Computed values

| Compound | Symmetry | Functional | Enthalpy of formation [eV atom⁻¹] | experiment |
|---|---|---|---|---|
| tetragonal BeNi6Si | P4/mmm, no. 123 | r2SCAN meta-GGA | -0.3 | - |
| orthorhombic Bi3CsSe5 | Pnma, no. 62 | r2SCAN+rVV10 | -0.7 | - |
| tetragonal Bi2Ba4I | I-42d, no. 122 | r2SCAN+rVV10 | -1.3 | - |
| antifluorite Mg2Sn | Fm-3m | r2SCAN meta-GGA | -0.3 | formation enthalpy = -76.57 kJ/mol (antifluorite, 300 K) |
| orthorhombic RhCaAs2 | Pnma, no. 62 | r2SCAN+rVV10 | -0.9 | - |
| B2 HgCa | - | r2SCAN meta-GGA | -0.6 | formation enthalpy = -114 kJ/mol (298 K, Knudsen effusion mass spectrometry) |
| orthorhombic Cs2GeTe4 | Pnma, no. 62 | HSE06+D3 | -0.7 | - |
| AgP2 | P21/c | HSE06 hybrid DFT | -0.1 | formation enthalpy = -10.7 kcal/mol (298 K) |
| D024 HfPt3 | P63/mmc | r2SCAN meta-GGA | -1.1 | formation enthalpy = -1.33 eV/atom (298 K) |
| Sc9Ni5Ge8 | Immm | r2SCAN meta-GGA | -0.8 | - |
| rhombohedral MnMg3O4 | R-3m, no. 166 | r2SCAN+U | -2.8 | - |
| cubic InY3N | Pm-3m, no. 221 | r2SCAN meta-GGA | -1.2 | - |
| orthorhombic Cr2PbTeO8 | Cmmm, no. 65 | r2SCAN+U | -1.6 | - |
| orthorhombic CrCdO4 | Cmcm, no. 63 | r2SCAN+rVV10 | -1.7 | - |
| cubic AgBC4N4 | P-43m, no. 215 | r2SCAN meta-GGA | 0.3 | - |
| MgPd2Pt5 | I4/mmm | r2SCAN+rVV10 | -0.3 | - |